Simulation summary

hexagonal Cd(10-10) with a cubic LuPd(110) overlayer by r²SCAN+rVV10 → work of separation 1.96 J/m², shortest distance across 2.76 Å, contact potential -0.400 eV
Pt(001) bonded to bixbyite-type In2O3(110) by r²SCAN+rVV10 (remark: this method failed a lab check: a work of adhesion's change between two substrates) → work of separation 1.81 J/m², work of adhesion (at most twice the metal's surface energy) 1.81 J/m², contact angle 106 degrees
cubic ZrO2(111) with a 1T'-MoTe2(001) overlayer by r²SCAN+rVV10 (remark: this method failed a lab check: work of separation) → work of separation 0.450 J/m²
cubic SrS(100) with a trigonal Ta2C(10-10) overlayer, coincidence cell 2 by r²SCAN+rVV10 (remark: this method failed a lab check: work of separation) → work of separation 1.31 J/m²
cubic BeSe(100) with a cubic PbTe(100) overlayer by r²SCAN+rVV10 → work of separation 0.454 J/m², shortest distance across 2.49 Å, interface dipole -1.39 eV
Fm-3m NaCl(100) on Pa-3 PtP2(100) by r²SCAN+rVV10 → work of separation 0.418 J/m², shortest distance across 2.86 Å, interface dipole -0.867 eV
cubic BeSe(110) with a cubic NaBr(110) overlayer by r²SCAN+rVV10 → work of separation 0.265 J/m², shortest distance across 2.22 Å, interface dipole -0.696 eV
orthorhombic RuSb2(101) with a cubic CaSe(100) overlayer by r²SCAN+rVV10 → work of separation 0.661 J/m², shortest distance across 2.79 Å, interface dipole -1.35 eV
cubic ZnSe(100) with a tetragonal MnGa(001) overlayer by r²SCAN+rVV10 (remark: this method failed a lab check: work of separation) → work of separation 1.78 J/m²
F-43m CdS(110) on Cmcm CaPtO3(110) by r²SCAN+rVV10 → work of separation 1.12 J/m², shortest distance across 2.13 Å, interface dipole -0.427 eV
Nb(110) bonded to Ti-terminated Ti3AlC2(0001) by r²SCAN+rVV10 → work of separation 4.39 J/m², work of adhesion (at most twice the metal's surface energy) 4.39 J/m², contact angle 39.5 degrees, spacing 2.55 Å
R-3c Al2O3(0001) on P-4m2 AlInP2(100) [zincblende (110)] by r²SCAN+rVV10 → work of separation 1.25 J/m², shortest distance across 1.70 Å, interface dipole -1.31 eV
cubic KBr(100) with a cubic TiW(110) [bcc (110)] overlayer, coincidence cell 2 by r²SCAN+rVV10 (remark: this method failed a lab check: work of separation) → work of separation 0.460 J/m²
Fm-3m YN(100) on Fm-3m ScN(100) by r²SCAN+rVV10 → work of separation 0.797 J/m², shortest distance across 2.44 Å, interface dipole -0.0798 eV
orthorhombic MgB7(010) with a cubic AgCl(100) overlayer by r²SCAN+rVV10 → work of separation 1.85 J/m², shortest distance across 1.90 Å, interface dipole 0.800 eV
W(110) bonded to polar orthorhombic hafnia-type ZrO2(110) by r²SCAN+rVV10 (remark: this method failed a lab check: a work of adhesion's change between two substrates) → work of separation 1.99 J/m², work of adhesion (at most twice the metal's surface energy) 1.99 J/m², contact angle 119 degrees